Calculated properties

Calculations on wurtzite MgSe [P6₃mc, no. 186] with WC (remark: doubtful: it includes the strain energy of another functional's geometry) yield an E − E(NiAs-type) of 35.14 meV atom⁻¹.